Simulation summary

Task: estimate the HSE06 on r²SCAN geometries result for an In atom (bonded to 5 O; 3.55 Å from the defect) at an O vacancy (charge 0; the missing O was bonded to 2 In and 1 Ga; nearest metals Ga at 1.6 Å, In at 1.7 Å, In at 2.5 Å, In at 3.5 Å and In at 3.5 Å) in non-crystalline InGaZnO4 formed by cooling at 270 kelvin per picosecond (remark: such values missed their lab check, which had only other elements; a learned potential made the glass).
Answer: quadrupole coupling constant C_Q of ¹¹⁵In 179 MHz